Computed values

compound	symmetry	case	method	remark	result
PdRb2SSe	#44	(100) surface plane, 3.7 Å slab	mBEEF	doubtful: it includes the strain energy of another functional's geometry	surface energy 0.47 J/m²
WMo3Cu2Al10	Cmmm	neutral W-on-Mo antisite (next to 12 Al), 32-atom cell	DFT-HSE06	-	density of states within about 0.4 eV of the Fermi level 0.078 states/eV per atom
NiCo5Fe6	#164	(10-10) surface plane, 3.4 Å slab	DFT-HSE06	-	net magnetic moment 2.48 μB per atom
ZrCu2S3	-	Se_S (next to 2 Cu and 2 Zr) in a sheet, on 1 of 18 sublattice sites	DFT-PBEsol	-	theoretical widest gap near the Fermi level 0.535 eV; theoretical gap between filled and empty levels 0.535 eV
SnGaMg14	#187	neutral Va_Mg (next to 12 Mg), 32-atom supercell	r2SCAN+rVV10	-	density of states within about 0.4 eV of the Fermi level 0.399 states/eV per atom
Y6Sb5Se	#12	(010) surface plane, 19.2 Å slab	HSE03	-	density of states within about 0.2 eV of the Fermi level 0.248 states/eV per atom
TaFe	Pm-3m	neutral Fe-on-Ta antisite, 32-atom cell	PBEsol+DMFT	-	largest lasting moment of a d shell in the paramagnet 2.467 μB; largest instantaneous moment of a d shell 2.718 μB
GaAlBAs3	Cm	-	DFT-HSE06	-	formation energy -0.27 eV per atom
Ga3In2AsSb4	#44	neutral Ga_In (next to 2 As and 2 Sb), 30-atom supercell	DFT-r2SCAN	-	mean outward shift of the defect site's first shell of neighbours -0.136 Å; largest shift of a host atom 0.139 Å
Zn12CoMg	#12	neutral Va_Zn (site 2 of 4), 28-atom supercell	DFT-r2SCAN	-	density of states within about 0.4 eV of the Fermi level 0.297 states/eV per atom
K2AgVCl6	P-3m1	(10-10) surface, 5.9 Å film	DFT-HSE06	-	largest spin moment on one atom 1.852 μB
BeRbI3	#12	(001) surface plane, 18.0 Å slab	DFT-HSE06	-	theoretical smallest direct gap 5.003 eV